Simulation summary

Q: What does transition-state theory on optB88-vdW//r2SCAN+rVV10 (no better than guessing on published processes) give for the initial uptake of MoCl5 after the inhibitor N,N-dimethylaniline (100 Pa; a full layer wherever it stays) on bare Mo(110) vs. a-SiO<sub>2</sub> (4.1 OH/nm²) (precursor partial pressure 10 Pa) (remark: r2SCAN+rVV10 missed its lab check on sticking probabilities; first steps on ideal surfaces, not a film's selectivity; one patch of a glass that a learned potential made; the slab has a lower form; this approach missed its lab check on selectivity; uptake on Mo(110) may be too high; uptake on SiO2 may be too low)?
A: The log10(R_Mo(110)/R_SiO<sub>2</sub>) for uptake at 250 °C is 0.0 and the log10(R_Mo(110)/R_SiO<sub>2</sub>) for uptake at 400 °C is 0.4.

Q: What does r2SCAN+rVV10 give for a near-interface C dangling bond backed by three Si, SiO<sub>2</sub> on 4H-SiC(1-100) (0.2 Å into the 4H-SiC from interface 1, total charge 0, reaction: C• + H2 → C-H + H) (remark: one path at one site in one model; the same calculation in HSE06 missed its lab check)?
A: The initial-state energy on the reaction path, measured from the bare neutral dangling bond and isolated H<sub>2</sub> is -0.12 eV, the E<sub>TS</sub> − E(DB⁰) − E(H<sub>2</sub>, gas) is 0.38 eV, the FS energy referenced to the separated reactants, neutral dangling bond and gas-phase H<sub>2</sub> is -0.03 eV and the reaction energy for infinitely separated reactants and products is 0.14 eV.

Task: estimate the RPBE result for Co-doped Σ7 (321)[-111] symmetric tilt grain boundary in fcc Rh (1 solute atom per 0.81 nm²) (remark: only its sign in r2SCAN was checked against measurements).
Answer: effect of solute on work of separation, per solute atom, Rice-Wang (positive = cohesion-enhancing, negative = embrittling), ground-state solute site on either fracture surface 0.04 eV

Task: estimate the ωB97M-V//ωB97X-D3(BJ) result for the gas-phase abstraction Ir(EtCp)(cod) + H → Ir(cyclo[C(CHCH3)CHCHCHCH])(cod) + H2 (cod: 1,5-cyclooctadiene) (remark: this method missed its lab check on transition metals' reaction enthalpies).
Answer: ΔH<sub>r</sub>(T = 298 K) -54.5 kJ/mol, ΔG of reaction at 100 °C and 1 bar -64.9 kJ/mol, ΔG of reaction at 200 °C and 1 bar -67.8 kJ/mol, ΔG of reaction at 300 °C and 1 bar -70.8 kJ/mol and ΔG of reaction at 400 °C and 1 bar -73.8 kJ/mol

Q: What does r2SCAN+rVV10 give for the reaction Si-Si + HCl → Si-Cl + H-Si of one molecule with one Si-Si bond in Si<sub>40</sub>C<sub>44</sub>H<sub>60</sub> model of a-SiC:H at 42 at% H (one 2.4 Å bond screened for low saddle-point energy, nearest neighbours 3 C plus 1 Si for the attacked Si and 3 C plus 1 Si for the leaving Si, whose remaining bonds lie 96°, 101° and 118° from this one) (remark: barely checked against measurements; the glass is a bond-switching model; probably about 0.2 eV too low, to judge by coupled cluster on molecules)?
A: The E<sub>TS</sub> (vs. free gas + empty glass) is 0.26 eV and the E<sub>act</sub> with respect to the molecule's most favorable state next to the bond is 0.58 eV.

Task: estimate the LAK + Boltzmann transport with a constant relaxation time result for ZrNiAl [P-62m] (cell and coordinates from the r²SCAN meta-GGA) (remark: the same calculation in r2SCAN missed its lab check on Hall coefficients for a constant mean free path; so anisotropic that a polycrystal's value can lie far from the mean).
Answer: ordinary R<sub>H</sub> at 295 K (H ∥ a, low-field limit, negative if electron-like) -1.46 ×10⁻¹⁰ m³/C, low-field ordinary R<sub>H</sub> (295 K, H ∥ c) 56.2 ×10⁻¹⁰ m³/C and direction-averaged ordinary low-field Hall coefficient R<sub>H</sub> at 295 K (negative for electrons) 17.7 ×10⁻¹⁰ m³/C

Q: What does GGA-PBEsol give for As substituting for Si at the Σ11 (113)[1-10] symmetric tilt grain boundary in fluorite CoSi2 (one solute atom per 0.94 nm²) (remark: not checked against measurements; the fracture surfaces are metastable)?
A: The effect of solute on work of separation, per solute atom, Rice-Wang (positive = cohesion-enhancing, negative = embrittling), ground-state solute site on either fracture surface is -1.42 eV.

Task: estimate the a collision-limit estimate on PBE0-D3(BJ) result for the gas-phase reaction TaF4(SH) → TaF4 + SH (remark: not checked against measurements).
Answer: maximum possible log10 k∞ at 200 °C, k∞ in s⁻¹ -18.2, maximum possible log10 k∞ at 300 °C, k∞ in s⁻¹ -11.9 and maximum possible log10 k∞ at 400 °C, k∞ in s⁻¹ -7.5

Q: What does scalar-relativistic MP2 give for a single gas-phase pair of neutral Ge and Pb atoms (pair energy minus the sum of the isolated-atom energies, lowest state found) (remark: not checked against measurements; lacks spin-orbit coupling, which matters here)?
A: The V(r = 1.1 Å) is 135.4 eV, the V(r = 1.2 Å) is 84.88 eV, the V(r = 1.3 Å) is 53.55 eV, the V(r = 1.4 Å) is 33.73 eV, the V(r = 1.5 Å) is 20.98 eV and the V(r = 1.6 Å) is 12.67 eV.

Q: What does PBEsol (partly with r2SCAN force constants) + T-matrix and Boltzmann transport give for Br on As's site in zinc-blende GaAs [F-43m] (charge +2, no free-carrier scattering, 1e20 defects/cm³) (remark: the same calculation in r2SCAN missed its lab check on dopants that give free carriers; the defect's scattering is probably a little low)?
A: The mode-averaged phonon-defect scattering rate at 0.5 THz with only the interatomic force constants (IFCs) perturbed is 0.065 ns⁻¹, the mode-averaged phonon-defect scattering rate at 1 THz with only the interatomic force constants (IFCs) perturbed is 1.4 ns⁻¹, the mode-averaged phonon-defect scattering rate at 1.5 THz with only the interatomic force constants (IFCs) perturbed is 14 ns⁻¹, the mode-averaged phonon-defect scattering rate at 2 THz with only the interatomic force constants (IFCs) perturbed is 36 ns⁻¹, the mode-averaged phonon-defect scattering rate at 3 THz with only the interatomic force constants (IFCs) perturbed is 57 ns⁻¹ and the mode-averaged phonon-defect scattering rate at 4 THz with only the interatomic force constants (IFCs) perturbed is 100 ns⁻¹.

Task: estimate the r2SCAN meta-GGA result for a Zn atom (bonded to 4 O; 3.49 Å from the defect) at an O vacancy (charge +2; the missing O was bonded to 2 Ga and 1 Zn; nearest metals Zn at 2.0 Å, Ga at 2.2 Å, Ga at 2.3 Å, Ga at 2.5 Å and Ga at 3.3 Å) in amorphous In-Ga-Zn oxide (In:Ga:Zn = 2:1:1) (remark: such values missed their lab check; a learned potential made the glass).
Answer: ⁶⁷Zn NMR quadrupolar coupling parameter C_Q 5.6 MHz and quadrupole asymmetry parameter η 0.63

Q: What does r2SCAN-D4/SMD//B3LYP-D4 give for the neutral aqueous hydrolysis of SiCl<sub>2</sub>(OH)-Cl at the Si–Cl bond (neat H₂O, associative path, 3 added explicit H₂O) (remark: this method missed its lab check)?
A: The Δ‡G at 25 °C (greatest increase from the reactants or any preceding local minimum) is 34.9 kJ/mol and the log₁₀(k<sub>TST</sub>/s⁻¹) per bond (pure H₂O, 25 °C) is 6.7.

Task: estimate the DFT-LDA result for wurtzite-structure Al<sub>0.83</sub>Sc<sub>0.17</sub>N with 4.17% of its cation sites occupied by In (zero external stress, random alloy modelled by one Al<sub>38</sub>Sc<sub>8</sub>In<sub>2</sub>N<sub>48</sub> SQS, no domain walls) (remark: the same calculation in r2SCAN+rVV10 missed its lab check).
Answer: piezoelectric coefficient d<sub>33</sub> 11.6 pm/V, piezoelectric coefficient d<sub>31</sub> -4.6 pm/V, piezoelectric coefficient d<sub>15</sub> -3.4 pm/V and d33,f (clamped film, along c) 7.29 pm/V

Q: What does HSE06-D3(BJ)//r2SCAN+rVV10 give for the reaction Mo(C6H6)(C6H6·H)* + H2 → MoH(C6H6)* + C6H6·H2 on amorphous SiO2 with 4.1 OH per nm², carrying the product of O-H* + Mo(C6H6)2 → O-Mo(C6H6)(C6H6·H)* (1.45 nm² of surface per supercell) (remark: not checked against measurements; one patch of a glass that a learned potential made; the precursor's own reaction is doubtful; the slab has a lower form)?
A: The reaction energy to the adsorbed products, relative to the separated reactants is 0.08 eV, the reaction energy from the separated reactants to the separated products is 1.45 eV and the energy cost of desorbing the volatile by-product is 1.36 eV.

Task: estimate the ωB97X-D3(BJ) result for gaseous BiH3⁻ (doublet, anion of: bismuth trihydride) (remark: the ion is at best metastable).
Answer: harmonic vibrational wavenumber (mode 1 of 6, in increasing order) 439 cm-1, harmonic vibrational wavenumber (mode 2 of 6, in increasing order) 576 cm-1, harmonic vibrational wavenumber (mode 3 of 6, in increasing order) 672 cm-1, harmonic vibrational wavenumber (mode 4 of 6, in increasing order) 826 cm-1, harmonic vibrational wavenumber (mode 5 of 6, in increasing order) 1236 cm-1 and harmonic vibrational wavenumber (mode 6 of 6, in increasing order) 1800 cm-1

Task: estimate the r2SCAN meta-GGA result for Rh on Ge's site in diamond-cubic Ge [Fd-3m] (at the measured lattice, charge +1) (remark: such values missed their lab check; one k-point can split like atoms by about 0.3 eV).
Answer: mean Ge 2p BE shift vs. defect-free bulk in the initial-state approximation (3 atoms 2.4 Å from the defect centre, lower-valued of 2 groups at this distance) 0.09 eV, initial-state Ge 2p core-level binding energy shift relative to the pristine crystal for an atom 2.4 Å from the defect center (higher value of 2 inequivalent site types at that distance) 0.17 eV, initial-state chemical shift of the Ge 2p binding energy with respect to the defect-free host, averaged over 3 atoms located 3.9 Å from the center of the defect 0.15 eV and initial-state chemical shift of the Ge 2p binding energy with respect to the defect-free host, averaged over 8 atoms located 4.0 Å from the center of the defect 0.16 eV

Task: estimate the RPBE ΔSCF on r2SCAN+rVV10 geometries result for an F atom (in FN; bonded to N) of reacted NF3 (split into FN (on Cu) and 2 × F (on Cu)) on clean Cu(111) surface (adsorbed at an areal density of 1.14/nm²) (remark: not checked against measurements; other products may be lower).
Answer: ΔBE(F 1s) vs. F bonded to N in NF<sub>3</sub>(g) (adsorbate-free surface work function Φ added) -5.72 eV

Q: What does r2SCAN-D4//PBE0-D3(BJ) give for the gas-phase reaction [ZnH(SMe)]2 → 2 ZnH(SMe) (remark: not checked against measurements)?
A: The ΔH<sub>diss</sub>(298 K) is 120.3 kJ/mol.

Q: What does RPBE//rev-vdW-DF2 give for a layer of ethylbenzene adsorbed on the Mo(111) surface (1.55 nm² cell, PhEt: ethylbenzene) (remark: not checked against measurements; lies above a mixture of thinner and denser layers in rev-vdW-DF2)?
A: The adsorption energy per adsorbate averaged over the adlayer, 1.3 per square nanometre, negative if bound is -0.16 eV.

Q: What does r2SCAN meta-GGA give for an O atom (bonded to 1 Ga and 2 Zn; 2.90 Å from the defect) at interstitial H (charge -1; as H on metal; nearest metals Ga at 1.6 Å, Zn at 1.8 Å, Ga at 3.0 Å, Ga at 3.3 Å and Zn at 3.4 Å) in amorphous In-Ga-Zn oxide (In:Ga:Zn = 1:3:2) (remark: not checked against measurements; a learned potential made the glass; usually not the lowest form at this charge; without the cell's charged background, about 0.2 eV higher per unit of positive charge; with the core hole its sign may differ)?
A: The initial-state contribution to the O 1s binding energy shift from the average over O atoms in the defect-free film is -0.79 eV and the O 1s binding energy shift without final-state effects, relative to the same atom in the absence of the defect is -0.07 eV.

Q: What does HISS give for hydrogen at an interstitial site in Si (total spin moment of 0 μB in the +1 charge state and 1 μB in the 0 charge state) (remark: one charge is never the lowest (negative U))?
A: The ΔQ (+1/0) is 0.61 amu^½ Å and the maximum ionic displacement between the +1 and 0 charge states is 0.05 Å.

Task: estimate the DD-RSH-CAM result for copper at an interstitial site in ordered Hf<sub>0.5</sub>Zr<sub>0.5</sub>O<sub>2</sub> [P-1] (atomically ordered alloy) (remark: a further charge may be stable; a lower state may be missing; this method missed its lab check).
Answer: max. stable charge state q 3 e and minimum stable charge q<sub>min</sub> -1 e

Q: What does scalar-relativistic PBE0 give for an isolated pair of neutral O and V atoms (lowest electronic state found, relative to the separate atoms) (remark: not checked against measurements)?
A: The V(r = 0.125 Å) is 9191.0 eV, the V(r = 0.15 Å) is 6713.9 eV, the V(r = 0.2 Å) is 3868.8 eV, the V(r = 0.25 Å) is 2399.7 eV, the V(r = 0.3 Å) is 1585.7 eV and the V(r = 0.35 Å) is 1105.9 eV.

Q: What does HSE06 on r2SCAN geometries give for an extra Zn atom in phosphosilicate glass with one P to eight Si (in the 0 charge state, mean over the most stable site of each cell) (remark: not checked against measurements; the glass is a bond-switching model)?
A: The solution energy relative to an isolated Zn atom is -0.03 eV.